Computed values

- alpha-Al2O3 (R-3c), N on O's site next to Zn on Al's site, in its lowest form at each charge: HSE06 hybrid DFT (remark: not checked against measurements) V_rel (q = 0) 7.8 Å3
- pristine (101) face of TiO2 in the anatase structure, ordered monolayer of the phosphonic acid C11H23O3P (R-PO(OH)2 → RPO3H* + H*, R = undec-10-enyl, H* on a surface anion), packing density 2.58 molecules/nm², 1 per supercell: rev-vdW-DF2 (remark: not checked against measurements) per-molecule reaction energy ΔE_r (from the uncoated surface and gaseous reactant, ΔE_r < 0 favorable) -3.00 eV, ΔE_rxn per unit area (vs uncoated surface + gas, negative if exothermic) -7.8 eV/nm²
- otherwise clean (10-10)-oriented GaN surface, reaction SiH4(g) + NH2* → NH(SiH3)* + H2(g) (exchange with a surface group; the molecule's Si atom gives one of its own H atoms to the leaving group, and takes the surface's) at a surface Ga atom, N-H at a neighbouring site, 1.32 nm² periodic surface cell: r²SCAN+rVV10 (remark: not checked against measurements; a higher saddle may lie on the way; other bonds change too; the reference surface relaxed to a lower form; the saddle covers only a later part of the step; the saddle covers only part of the step; the surface rearranged as it relaxed) E_a,rev (from adsorbed products) 1.91 eV
- otherwise Cl-covered Si(001)-2×1, reaction F* + H* → HF(g) (recombinative desorption) at the two atoms of one dimer (Si-F and Ge-H), 2.36 nm² cell: RPBE//r²SCAN+rVV10 (remark: r2SCAN+rVV10 missed its lab check on barriers) energy barrier 2.28 eV, activation barrier for the reverse reaction, starting from the adsorbed products 0.16 eV, effective activation barrier E_eff (maximum height of any state above any preceding state, desorption included) 2.28 eV
- amorphous phase of As2Se3, reaction As-Se + HCl → As-Cl + H-Se of one molecule with one As-Se bond, at one 2.43 Å bond picked for a low transition state and for a low product, with the attacked As bonded to 3 Se, and the leaving Se to 2 As at an angle of 88° to the bond, at the transition state: r²SCAN+rVV10 (remark: a learned potential made the glass; the highest of 2 saddles; a higher saddle may lie on the way) wavenumber of the imaginary mode with the remaining glass immobilised 301 cm^-1, d(As–Se) between the attacked and leaving atoms 2.57 Å, interatomic distance from the attacked As center to the Cl of the reacting molecule 3.20 Å, distance between the attacking molecule's chlorine and the transferring hydrogen 2.03 Å, Se(leaving)–H(transferred) distance 1.54 Å
- antipolar orthorhombic Pbca HfO2 with cation fractions of 6.25% magnesium and 12.5% niobium, fully relaxed Hf26Nb4Mg2O64 supercell, one special quasi-random structure: r2SCAN meta-GGA (remark: not checked against measurements) calculated energy band gap (counting any defect levels) 3.03 eV
- cubic OsAl (Pm-3m), Cd diffusing by the vacancy mechanism, substitutional on the Al site, paired with an Al vacancy, chemical potentials limited by the elemental phases or spontaneous vacancy formation, competing compounds neglected: r2SCAN meta-GGA (remark: this method missed its lab check; an upper bound; diffusion in real samples may be far faster) Os-rich activation energy for diffusion via equilibrium vacancies 5.57 eV, Al-rich activation energy for diffusion via equilibrium vacancies 6.45 eV
- the gas-phase ligand exchange RhCl(PF3)2 + SiH2I2 → RhI(PF3)2 + SiH2ClI: ωB97X-D3(BJ) new Rh–I bond length in the first product 2.54 Å, Rh-I Mayer BO (bond formed, product 1) 0.95, Hirshfeld charge of Rh in the first product 0.08 e, length of the newly formed Si–Cl bond in the second product 2.04 Å, Si–Cl Mayer bond order in the second product (new bond) 1.18, q_Hirshfeld(Si) in product 2 0.30 e
- the aqueous half-reaction [TiCl(OH)3(H2O)2] + e⁻ ⇌ [TiCl(OH)3(H2O)2]⁻: ωB97M-V/SMD//B3LYP-D4 with 12 explicit outer waters (remark: the method's mean absolute error on like measurements is 0.19 V) E°_red (vs. SHE) -0.27 V
- bare monoclinic HfO2(-111), reaction NH3 → NH2* + H* (dissociative adsorption), 1.31 nm² cell: HSE06-D3(BJ)//r²SCAN+rVV10 (remark: not checked against measurements) energy of adsorption of the unreacted species (exothermic taken as negative) -1.40 eV, energy of reaction from isolated reactants to product -0.77 eV, energy of reaction from the separated reactants to the product, minimized over the sites tried -1.25 eV
- surface reaction SiH3CH3* → CH3* + SiH3* over Si-terminated tetragonal MoSi2(112) pre-covered by 9.7 adsorbed CO per square nanometre, in-plane cell area 1.24 nm²: harmonic transition-state theory on rev-vdW-DF2 (remark: this method missed its lab check on clean surfaces' barriers; the layer has a lower arrangement that the search missed; the barrier may be too high, as the path starts above the reactants' lowest state; the surface itself rearranges; counts from the reactant's rearranged layer; the top may be too high, as its layer is in a higher form than the reactant's; may include a further rebuilding of the surface; only an estimate, as no saddle converged) log₁₀ of the reaction probability per gas-surface collision at 300 °C, without blocking by the layer -23.3
- NH2/NH-terminated β-Si3N4(0001) (6.0 and 6.0 nm⁻², respectively), reaction N-H* + P(NMe2)3 → N-P(NMe2)2* + HNMe2 (first ligand exchange), in-plane supercell area of 1.50 nm²: r²SCAN+rVV10 (remark: charges from the smooth valence density) transition-state Bader charge of the reacting hydrogen atom 0.53 e, transition-state Bader charge of the reacting phosphorus atom 1.86 e
- cubic RuSi (Pm-3m), Zn interstitial defect (Zn_i): optB86b-vdW on r²SCAN geometries (remark: not checked against measurements; it pushes an atom of Si off its site) solution energy of Zn relative to bulk Zn 6.15 eV
- HI* → H* + I* on CH2CHCH2-precovered Rh(111) (3.0 CH2CHCH2/nm²), in-plane cell area 1.01 nm²: r²SCAN+rVV10//rev-vdW-DF2 (remark: not checked against measurements; an adsorbed state may be short-lived; the slab's lower magnetic state isn't used) energy of reaction with all species adsorbed separately -2.30 eV
- SiMe4 adsorbed on bare GaAs(110), 0.74 intact molecules per nm²: r²SCAN+rVV10 deformation energy of the substrate 0.01 eV, adsorbate strain energy (distortion/interaction analysis) 0.03 eV, interaction energy of the deformed adsorbate and surface -0.51 eV, non-local van der Waals contribution to the adsorption energy -0.31 eV
- amorphous In-Ga-Zn-O (In:Ga:Zn = 1:4:1), O atom (of a hydroxyl; neighbours Ga at 1.94 Å (which has 5 O), Ga at 1.95 Å (5 O); H at 0.969 Å; 0.97 Å from the defect) at interstitial H (charge +1; as a hydroxyl; nearest metals Ga at 2.5 Å, Ga at 2.6 Å, Ga at 2.6 Å, Ga at 3.1 Å and Ga at 3.2 Å): LAK ΔSCF on r²SCAN geometries (remark: a learned potential made the glass; without the cell's charged background, about 0.2 eV higher per unit of positive charge) O 1s binding energy relative to the average for oxygen in the defect-free film 1.15 eV
- Pt(111)/monoclinic HfO2(010)/Pt(111) stack, Pt atom (bonded to 1 H at 1.58 Å and 9 Pt at 2.68 to 3.08 Å; bonded to the added H; in the electrode's outer plane) at H on O's site (1.7 Å into the monoclinic HfO2(010) from the electrode's outer plane) in a stack: r2SCAN meta-GGA (remark: one small model of the interface) Bader atomic charge Q_B(Pt) in the electronic ground state -0.03 e
- dangling bond on twofold Hf-coordinated O with H added near the interface between amorphous HfO2 and a MoS2 monolayer, in the amorphous HfO2, 1.2 Å away from interface 2: r²SCAN+rVV10 (remark: one site in one model; shallow levels aren't counted; a lower structure may be missing) lowest-energy charge state throughout the monolayer MoS2 gap 0.00 e
- aqueous-phase process H3PO4 + AlCl2(NH2)(H2O) → NH3 + P(O)(OH)2(OAlCl2(H2O)), 1 M undissociated species in pure water, implicit solvent only: r²SCAN-D4/SMD//B3LYP-D4 (remark: checked against only a few measurements) ΔG_rxn at 25 °C 2.3 kJ mol⁻¹
- 2×1 reconstruction of the clean Si(001) surface, reaction GeH3Cl(g) → GeH3* + Cl* (dissociative adsorption; the two halves go to facing atoms of two dimer rows) at whichever two nearby dimer atoms give the lowest path (bare Si and bare Si), A = 2.36 nm² per surface cell: HSE06-D3(BJ)//r²SCAN+rVV10 (remark: r2SCAN+rVV10 missed its lab check on barriers; a state with two lone dangling bonds may have a lower, spin-polarized form; the saddle may be that of another motion) activation energy from the adsorbed state 0.11 eV, overall kinetic barrier (largest cumulative energy climb between any state and a later one) 0.11 eV
- gas-phase dissociative electron attachment e⁻ + ScCl2(OiPr) → ScCl(OiPr)⁻ + Cl: CCSD(T)//ωB97X-D3(BJ) (remark: not checked against measurements; spin-contaminated) thermodynamic threshold (T = 0 K) 4.20 eV
- non-crystalline In-Zn oxide of metal composition In:Zn = 5:1, In atom (bonded to 6 O; 3.63 Å from the defect) at an O vacancy holding one H (charge +1; as H on metal; the missing O was bonded to 3 In; nearest metals In at 2.1 Å, In at 2.3 Å, In at 2.4 Å, Zn at 3.1 Å and In at 3.8 Å): r2SCAN meta-GGA (remark: not checked against measurements; a learned potential made the glass; without the cell's charged background, about 0.2 eV higher per unit of positive charge; with the core hole its sign may differ) initial-state chemical shift of the In 1s binding energy from its mean in the defect-free film -0.10 eV, initial-state ΔBE(In 1s) vs. the same atom without the defect 0.01 eV
- BeSe (F-43m), (100) surface, 18.1 Å slab, relaxed in the 1×1 cell, cut between atomic planes 1.29 Å apart, with Se outermost on one side and Be on the other, on the side cut with Be outermost, for the outermost Be atom: r2SCAN meta-GGA (remark: may depend on the slab's thickness) outward relaxation relative to the bulk-terminated position -0.12 Å, lateral atomic relaxation from the bulk-truncated position 0.00 Å, net Bader charge 1.04 e, closest Be-Se contact 2.165 Å, atomic magnetic moment 0.24 μB
- polar orthorhombic (Pca21) HfO2 with Al on 6.25% of the cation sites and Mo on 3.12% of the cation sites, stress-free, one quasi-random Hf29Al2MoO64 cell, uniform polarization reversal with the polar and spacer layers swapping roles: r²SCAN+rVV10 (remark: this method missed its lab check; real films switch at far lower fields) theoretical intrinsic coercivity from the steepest slope of the polarization-reversal path, forward 10.0 MV/cm, theoretical intrinsic coercivity from the steepest slope of the polarization-reversal path, backward 10.0 MV/cm
- rock-salt MgO, N-Na pair (NO–NaMg), charge +1, spin 1/2, about Cs symmetry, nucleus: O with 6 Mg at 2.09 to 2.17 Å, 2.7 Å from the atom with the most spin, mean of 2 alike: DD-PBE0 on HSE06 geometries (remark: this charge is never the stable one) isotropic ¹⁷O hyperfine constant A_iso -4.94 MHz, axial component of the ¹⁷O hyperfine tensor, (A∥ − A_iso)/2 -4.45 MHz, integrated spin magnetization in the atom's Voronoi volume 0.023 electrons
- ordered Hf0.5Zr0.5O2 (Pc), F-N pair (FO–NO), polar orthorhombic, alternating Hf and Zr (001) layers, -1 charge state, spin 1/2, occupying the O site coordinated by 1 Hf and 2 Zr (average distance 2.11 Å) and the O site coordinated by 2 Hf and 2 Zr (average distance 2.19 Å), near-C1 point symmetry: PBEsol on HSE06 geometries total net spin on fluorine atoms 0.01 electrons, total net spin on hafnium atoms 0.15 electrons, total net spin on nitrogen atoms 0.00 electrons, total net spin on oxygen atoms 0.30 electrons, total net spin on zirconium atoms 0.54 electrons
- clean Cu2O(111) surface, N atom (bonded to 2 C and Hf, and to Cu of the surface; one of 2 alike) of intact adsorbed HfCp(NMe2)3, at a coverage of 0.81/nm²: HSE06 ΔSCF on r²SCAN+rVV10 geometries (remark: not checked against measurements; another termination may be more stable; the surface is metastable, as it has a lower form; partly dissociated, with a bond stretched by over 18%) core-level N 1s binding-energy shift relative to N bonded to 2 C and Hf in gaseous HfCp(NMe2)3, a mean over 3 such atoms 0.39 eV
- dissociation of adsorbed Si2H6 into adsorbed SiH3SiH2 and adsorbed H on Ni-terminated δ-Ni2Si(100), axes ordered b < a < c, at a CO precoverage of 5.7 nm⁻², in-plane cell area 1.05 nm²: harmonic transition-state theory on optB88-vdW//rev-vdW-DF2 (remark: the same calculation in rev-vdW-DF2 missed its lab check on clean surfaces' barriers) log₁₀ of the reaction probability per gas-surface collision at 300 °C, without blocking by the layer 0.0
- TiN (Fm-3m), free-standing 1.58 nm diameter [110] nanowire, 62 atoms per repeat, as Ti31N31: r2SCAN meta-GGA (remark: magnetic here, unlike the bulk, perhaps spuriously) maximum atomic magnetic moment 0.64 μB, lowest site magnetic moment (largest moment taken as positive) -0.53 μB, Σμ_i over all atoms in the 62-atom cell 0.79 μB
- Cu(111) (clean surface), C atom (in CH3; bonded to 3 H, and to 3 Cu of the surface) of the adsorbed product of the step Pt(MeCp)Me3 → Pt(MeCp)Me2* + Me*, at a coverage of 1.14/nm²: r²SCAN+rVV10 (remark: the product may have lower forms) C–H bond length 1.10 Å, shortest C–Cu bond length to the surface 2.21 Å, longest adsorbate–surface C–Cu bond 2.25 Å, height above the topmost non-hydrogen atom of the adsorbate-free surface 1.8 Å
- Sn-substituted Pbca ZrO2 (antipolar orthorhombic), Sn/(all cations) = 6.25%, film constrained in plane to the (001) net of the polar phase, biaxially strained by 0%, own lowest-energy orientation, alloy modeled by one Zr30Sn2O64 SQS: r2SCAN meta-GGA (remark: not checked against measurements) smallest pseudocubic lattice constant 5.039 Å, length of the middle pseudocubic axis 5.068 Å, longest pseudocubic lattice parameter 5.297 Å
- cyclo[CH(SiI)CHCHCHCH] adsorbed on Si/Ti-terminated Ti5Si3(0001): rev-vdW-DF2 (remark: this method missed its lab check; the program warned about an electronic state; some starts fell apart, so it may be short-lived) formation energy ΔE_f with respect to gaseous HI, SiH4, CH4 and H2 2.60 eV